First-principles data

TPSS run on LiCuZnHfS₄ (P222, No. 16), +1% uniaxial strain along [010] finished: directionally averaged hole effective mass (harmonic mean) = 1.417 m_0
r²SCAN run on GeSi₁₃ (Cm, No. 8), at 1 GPa finished: directionally averaged hole effective mass (harmonic mean) = 0.215 m_0
vdW-DF-cx run on KTlZn2As2 (P-3m1), on the lattice of KTlZn2P2 finished: directionally averaged hole effective mass (harmonic mean) = 0.255 m_0
r²SCAN run on BaSr₃Zr₄O₁₂ (P4̄2m, No. 111), -0.5% biaxial strain in the (001) plane (remark: doubtful) finished: directionally averaged hole effective mass (harmonic mean) = 3.199 m_0